DFT results

An In atom (bonded to 5 O; 2.71 Å from the defect) at interstitial H (charge -1; as a hydroxyl; nearest metals Ga at 2.5 Å, In at 2.7 Å, Zn at 3.0 Å, In at 3.4 Å and In at 3.5 Å) in InGaZnO4 quenched into the amorphous state at 270 K ps⁻¹ was studied in r2SCAN (remark: not checked against measurements; a learned potential made the glass; it may ionize in a larger cell; metals trap two of the electrons, and in HSE06 such forms are almost never as stable as charge +1; without the cell's charged background, about 0.2 eV higher per unit of positive charge; with the core hole its sign may differ), where its In 1s XPS binding energy shift (initial-state approximation) referenced to the mean of all In sites in the defect-free film equals 0.15 eV and its initial-state In 1s core-level binding energy shift relative to the same atom in the defect-free structure equals 0.18 eV.

An In atom (bonded to 5 O; 3.16 Å from the defect) at an O vacancy (charge 0; the missing O was bonded to 2 In and 2 Zn; nearest metals Zn at 1.7 Å, In at 2.0 Å, In at 2.1 Å, Zn at 2.4 Å and In at 3.2 Å) in a-In–Ga–Zn–O with cation ratio In:Ga:Zn = 1:1:2 was studied in r2SCAN (remark: not checked against measurements; a learned potential made the glass; with the core hole its sign may differ), where its In 1s XPS binding energy shift (initial-state approximation) referenced to the mean of all In sites in the defect-free film equals -0.04 eV and its initial-state In 1s core-level binding energy shift relative to the same atom in the defect-free structure equals -0.02 eV.

Within r2SCAN, an In atom (bonded to 5 O; 3.06 Å from the defect) at interstitial H (charge +1; as a hydroxyl; nearest metals Ga at 2.3 Å, In at 2.5 Å, Ga at 2.7 Å, Ga at 2.8 Å and In at 3.1 Å) in amorphous indium gallium oxide with an atomic In:Ga ratio of 1:2 (remark: not checked against measurements; a learned potential made the glass; without the cell's charged background, about 0.2 eV higher per unit of positive charge; with the core hole its sign may differ) is found to have an In 1s XPS binding energy shift (initial-state approximation) referenced to the mean of all In sites in the defect-free film of 0.02 eV and an initial-state In 1s core-level binding energy shift relative to the same atom in the defect-free structure of -0.09 eV.

An In atom (with a share of the trapped electrons; neighbours O at 2.12, 2.15, 2.19, 2.36 and 2.42 Å; nearest metal Zn at 2.78 Å; 4.71 Å from the defect) at interstitial H (charge -1; as a hydroxyl; nearest metals Ga at 2.3 Å, Zn at 2.5 Å, Zn at 2.5 Å, Zn at 2.5 Å and Ga at 2.6 Å) in amorphous In-Ga-Zn oxide (In:Ga:Zn = 4:2:3) was studied in r2SCAN (remark: not checked against measurements; a learned potential made the glass; it may ionize in a larger cell; metals trap two of the electrons, and in HSE06 such forms are almost never as stable as charge +1; without the cell's charged background, about 0.2 eV higher per unit of positive charge; with the core hole its sign may differ), where its In 1s XPS binding energy shift (initial-state approximation) referenced to the mean of all In sites in the defect-free film equals -0.05 eV and its initial-state In 1s core-level binding energy shift relative to the same atom in the defect-free structure equals -0.01 eV.

An In atom (bonded to 5 O; 3.84 Å from the defect) at an O vacancy (charge +2; the missing O was bonded to 1 In and 3 Ga; nearest metals In at 2.0 Å, Ga at 2.3 Å, Ga at 2.5 Å, Ga at 2.6 Å and Ga at 2.9 Å) in amorphous indium gallium oxide with an atomic In:Ga ratio of 1:1 was studied in r2SCAN (remark: not checked against measurements; a learned potential made the glass; without the cell's charged background, about 0.2 eV higher per unit of positive charge; with the core hole its sign may differ), where its In 1s XPS binding energy shift (initial-state approximation) referenced to the mean of all In sites in the defect-free film equals 0.19 eV and its initial-state In 1s core-level binding energy shift relative to the same atom in the defect-free structure equals -0.05 eV.

An In atom (bonded to 5 O; 3.97 Å from the defect) at interstitial H (charge +1; as a hydroxyl; nearest metals In at 2.5 Å, In at 2.8 Å, In at 2.9 Å, In at 3.1 Å and In at 3.1 Å) in a-In–Ga–Zn–O with cation ratio In:Ga:Zn = 3:1:1 was studied in r2SCAN (remark: not checked against measurements; a learned potential made the glass; without the cell's charged background, about 0.2 eV higher per unit of positive charge; with the core hole its sign may differ), where its In 1s XPS binding energy shift (initial-state approximation) referenced to the mean of all In sites in the defect-free film equals 0.21 eV and its initial-state In 1s core-level binding energy shift relative to the same atom in the defect-free structure equals 0.01 eV.

An In atom (bonded to 5 O; to 6 O without the defect; 2.47 Å from the defect) at an O vacancy (charge +2; the missing O was bonded to 4 In; nearest metals In at 2.3 Å, In at 2.5 Å, In at 2.5 Å, In at 2.6 Å and In at 3.1 Å) in In2O3 in the amorphous state was studied in r2SCAN (remark: not checked against measurements; a learned potential made the glass; without the cell's charged background, about 0.2 eV higher per unit of positive charge; with the core hole its sign may differ), where its In 1s XPS binding energy shift (initial-state approximation) referenced to the mean of all In sites in the defect-free film equals 0.45 eV and its initial-state In 1s core-level binding energy shift relative to the same atom in the defect-free structure equals 0.41 eV.

Within r2SCAN, an In atom (neighbours O at 2.08, 2.08, 2.10, 2.12 and 2.19 Å; nearest metal Ga at 3.01 Å; 2.25 Å from the defect) at an O vacancy (charge +2; the missing O was bonded to 3 In and 1 Zn; nearest metals In at 2.3 Å, In at 2.4 Å, In at 2.4 Å, Zn at 2.7 Å and Ga at 3.6 Å) in a-In–Ga–Zn–O with cation ratio In:Ga:Zn = 4:1:1 (remark: not checked against measurements; a learned potential made the glass; includes a lasting rearrangement of the glass; without the cell's charged background, about 0.2 eV higher per unit of positive charge; with the core hole its sign may differ) is found to have an In 1s XPS binding energy shift (initial-state approximation) referenced to the mean of all In sites in the defect-free film of -0.01 eV and an initial-state In 1s core-level binding energy shift relative to the same atom in the defect-free structure of 0.64 eV.

An In atom (bonded to 6 O; 3.05 Å from the defect) at interstitial H (charge +1; as a hydroxyl; nearest metals Ga at 2.3 Å, In at 2.6 Å, In at 2.8 Å, In at 3.0 Å and In at 3.0 Å) in amorphous indium gallium oxide with an atomic In:Ga ratio of 3:1 was studied in r2SCAN (remark: not checked against measurements; a learned potential made the glass; without the cell's charged background, about 0.2 eV higher per unit of positive charge; with the core hole its sign may differ), where its In 1s XPS binding energy shift (initial-state approximation) referenced to the mean of all In sites in the defect-free film equals 0.26 eV and its initial-state In 1s core-level binding energy shift relative to the same atom in the defect-free structure equals 0.12 eV.

An In atom (bonded to 4 O; to 5 O without the defect; 1.60 Å from the defect) at an O vacancy (charge +2; the missing O was bonded to 1 In and 3 Zn; nearest metals In at 1.6 Å, Zn at 2.5 Å, Zn at 2.5 Å, Zn at 2.7 Å and Ga at 3.0 Å) in a-In–Ga–Zn–O with cation ratio In:Ga:Zn = 1:1:4 was studied in r2SCAN (remark: not checked against measurements; a learned potential made the glass; without the cell's charged background, about 0.2 eV higher per unit of positive charge; with the core hole its sign may differ), where its In 1s XPS binding energy shift (initial-state approximation) referenced to the mean of all In sites in the defect-free film equals 0.46 eV and its initial-state In 1s core-level binding energy shift relative to the same atom in the defect-free structure equals 0.39 eV.

Within r2SCAN, an In atom (bonded to 5 O; to 6 O without the defect; 3.17 Å from the defect) at an O vacancy (charge +2; the missing O was bonded to 3 In; nearest metals In at 2.3 Å, In at 2.3 Å, In at 2.5 Å, In at 3.1 Å and In at 3.2 Å) in a-In–Ga–Zn–O with cation ratio In:Ga:Zn = 10:1:1 (remark: not checked against measurements; a learned potential made the glass; without the cell's charged background, about 0.2 eV higher per unit of positive charge; with the core hole its sign may differ) is found to have an In 1s XPS binding energy shift (initial-state approximation) referenced to the mean of all In sites in the defect-free film of -0.11 eV and an initial-state In 1s core-level binding energy shift relative to the same atom in the defect-free structure of -0.12 eV.

Within r2SCAN, an In atom (with a share of the trapped electrons; neighbours O at 2.12, 2.15, 2.20 and 2.33 Å; nearest metal In at 2.95 Å; 5.94 Å from the defect) at interstitial H (charge -1; as a hydroxyl; nearest metals Zn at 2.2 Å, Zn at 2.4 Å, In at 2.6 Å, In at 2.6 Å and In at 2.7 Å) in amorphous indium zinc oxide with an atomic In:Zn ratio of 1:1 (remark: not checked against measurements; a learned potential made the glass; metals trap two of the electrons, and in HSE06 such forms are almost never as stable as charge +1; includes a lasting rearrangement of the glass; without the cell's charged background, about 0.2 eV higher per unit of positive charge; with the core hole its sign may differ) is found to have an In 1s XPS binding energy shift (initial-state approximation) referenced to the mean of all In sites in the defect-free film of 0.47 eV and an initial-state In 1s core-level binding energy shift relative to the same atom in the defect-free structure of 0.49 eV.